Computed values

Task: estimate the r2SCANh result for Si16C15O (space group Pm).
Answer: magnetic moment 0.00 μB/atom

Q: What does DFT (r2SCAN) give for ZrMo3N6 (space group P63/mcm, no. 193)?
A: The magnetic moment is 0.00 μB/atom.

Q: What does DFT (r2SCAN) give for Ti3Si2 (space group P63mc, no. 186) (remark: the magnetic order is undecided)?
A: The magnetic moment is 0.00 μB/atom.

Q: What does DFT (r2SCAN) give for RbC6 (space group P6/mmm)?
A: The magnetic moment is 0.00 μB/atom.

Q: What does hybrid DFT (HSE06) give for MgZn6O7 (space group R3, no. 146)?
A: The magnetic moment is 0.00 μB/atom.

Q: What does DFT (r2SCAN) give for BiSiBO5 (space group P31, no. 144)?
A: The magnetic moment is 0.00 μB/atom.

Q: What does DFT (r2SCAN) give for HgZr4N3 (space group R3m, no. 160)?
A: The magnetic moment is 0.00 μB/atom.

Q: What does DFT (r2SCAN) give for Ac4O5Te (space group P-3m1, no. 164)?
A: The magnetic moment is 0.00 μB/atom.

Q: What does DFT (r2SCAN) give for Sr4PtO6 (space group Cmce, no. 64)?
A: The magnetic moment is 0.00 μB/atom.

Task: estimate the DFT (r2SCAN) result for Hf2ZrC2OF (space group R3m, no. 160).
Answer: magnetic moment 0.00 μB/atom

Q: What does DFT (r2SCAN) give for LiPd4 (space group I4/m, no. 87)?
A: The magnetic moment is 0.19 μB/atom.

Task: estimate the DFT (r2SCAN) result for Be2Si2SbAs3 (space group Pmma, no. 51).
Answer: magnetic moment 0.00 μB/atom

Task: estimate the DFT (r2SCAN) result for Ca5Sn2 (space group Cccm, no. 66).
Answer: magnetic moment 0.00 μB/atom

Q: What does r2SCAN+rVV10 give for Y4PbSb3 (space group I4/mmm, no. 139)?
A: The magnetic moment is 0.00 μB/atom.

Task: estimate the DFT (r2SCAN) result for Ag11V12O36 (space group C2, no. 5) (remark: the magnetic order is undecided).
Answer: magnetic moment 0.02 μB/atom

Task: estimate the DFT (r2SCAN) result for Nb6AsSe2 (space group Pnnm, no. 58).
Answer: magnetic moment 0.00 μB/atom

Task: estimate the r2SCAN+rVV10 result for GdCd7Zn8AsTe7Se8 (space group Cm, no. 8) (remark: the magnetic order is undecided).
Answer: magnetic moment 0.22 μB/atom

Q: What does DFT (r2SCAN) give for ReOsPt2Ag2 (space group P2/m)?
A: The magnetic moment is 0.00 μB/atom.

Q: What does DFT (r2SCAN) give for Sm3Re2O9 (space group P-1, no. 2) (remark: 4f moments left out)?
A: The magnetic moment is 0.00 μB/atom.

Task: estimate the r2SCAN+rVV10 result for CaBi2O4 (space group I4/mmm, no. 139).
Answer: magnetic moment 0.00 μB/atom

Task: estimate the DFT (r2SCAN) result for Sc2NS (space group P63/mmc, no. 194).
Answer: magnetic moment 0.00 μB/atom

Q: What does r2SCAN+rVV10 give for CsCl-type LuPd (space group Pm-3m)?
A: The magnetic moment is 0.00 μB/atom.

Q: What does DFT (r2SCAN) give for Hf2TiO6 (space group P42/mnm, no. 136)?
A: The magnetic moment is 0.00 μB/atom.

Q: What does DFT (r2SCAN) give for NaCu3Ti4O12 (space group Cmmm, no. 65)?
A: The magnetic moment is 0.00 μB/atom.

Q: What does DFT (r2SCAN) give for YVRu2 (space group P4/mmm, no. 123) (remark: the magnetic order is undecided)?
A: The magnetic moment is 0.06 μB/atom.

Q: What does DFT (r2SCAN) give for ThNpO4 (space group Fd-3m, no. 227)?
A: The magnetic moment is 0.50 μB/atom.

Q: What does r2SCAN+rVV10 give for Li2Pd4GeSi (space group P4/mmm, no. 123)?
A: The magnetic moment is 0.00 μB/atom.

Q: What does DFT (r2SCAN) give for Ga2V4O9 (space group P-3c1, no. 165) (remark: the magnetic order is undecided)?
A: The magnetic moment is 0.00 μB/atom.

Q: What does DFT (r2SCAN) give for K3C6O2N8H (space group C2/c, no. 15)?
A: The magnetic moment is 0.00 μB/atom.

Q: What does r2SCAN+U give for CrMoO4 (space group C2/m, no. 12)?
A: The magnetic moment is 0.00 μB/atom.

Q: What does DFT (r2SCAN) give for L12 LiAu3?
A: The magnetic moment is 0.00 μB/atom.

Task: estimate the r2SCAN+rVV10 result for GdAs31Te16Se32 (space group Cm, no. 8) (remark: the magnetic order is undecided).
Answer: magnetic moment 0.09 μB/atom